Computed values

PBEsol predicts that GaKSiO4 in P6_3 has a hole effective mass (harmonic mean over directions) of 2.517 m₀.
MACE-MPA-0 (machine-learned potential) predicts that GaTlSeTe in Amm2 has a highest Γ-point phonon frequency of the simulation cell of 232.6 1/cm and a configurational energy (Fmmm ordering taken as zero) of -1.100 meV per atom.
PBE predicts that GaIn2NAs2 in Imm2 (+2.4% (010) biaxial strain) has an electronic density of states near the Fermi level (within about 0.2 eV) of 0.104 states/eV per atom, an energy relative to the unstrained structure of 9.100 meV per atom and a mean in-plane normal stress in the tension-positive convention of 2.705 GPa.
PBE+D3(BJ) gives a 2D slab of bismuth telluride Bi2Te3 (isotropic in-plane strain of +1%) (remark: without LO-TO splitting) a highest optical phonon frequency at Γ of 148 1/cm.
PET-OMat-S (machine-learned potential) predicts that the In-La compound InLa in Pm-3m (in the ThLa lattice) has a G_VRH of 10.18 GPa, an E_VRH of 27.55 GPa, a C11 of 35.19 GPa, a C12 of 29.50 GPa, a C44 of 22.09 GPa and a ν_VRH of 0.354.
r2SCAN predicts that tetragonal CsO2 (-3.6% (001) biaxial strain) has an electronic density of states near the Fermi level (within about 0.2 eV) of 2.173 states/eV per atom, an average Fermi velocity of 0.945 10⁵ m/s, an energy relative to the unstrained structure of 14.33 meV per atom and a mean in-plane normal stress in the tension-positive convention of -2.760 GPa.
SevenNet-0 (machine-learned potential) predicts that the Lu-In-Ga compound LuIn2Ga in P4/mmm (under uniaxial strain of -0.8% in the [100] direction) has a cell volume per atom of 22.7 A^3/atom.
PBE gives the Al-Cu compound AlCu in R-3m (under uniaxial strain of -1.2% in the [0001] direction) an electronic density of states near the Fermi level (within about 0.2 eV) of 0.314 states/eV per atom and an average Fermi velocity of 9.585 10⁵ m/s.
r2SCAN gives Ga2AsBi in P-4m2 (at 0.5 gigapascals) a cell volume per atom of 22.5 A^3/atom.
r2SCAN predicts that L12 Ni3Pt in Pm-3m (remark: doubtful) has a cell volume per atom of 11.9 A^3/atom.
rSCAN gives In2CO3 in P6_3/mcm an electronic density of states near the Fermi level (within about 0.4 eV) of 0.075 states/eV per atom.
PET-OMat-S (machine-learned potential) gives the Co-Pd-Fe compound CoPd2Fe in P2/m a G_VRH of 67.72 GPa, an E_VRH of 178.5 GPa, a ν_VRH of 0.318, a longitudinal wave speed cL in a polycrystal of 5.039 km/s, a transverse wave speed cT in a polycrystalline solid of 2.604 km/s and a ΘD (elastic) of 363.4 K.